{"formula": "Ga2Mg4La", "sg": "#136", "xc": "r2SCAN meta-GGA", "DOS at the Fermi level [per eV per atom]": 0.53}
{"formula": "Ag2Mn3S6", "sg": "C2/m", "xc": "r2SCAN meta-GGA", "magnetization [T]": 0.62, "DOS spin polarization at E_F [%]": 100}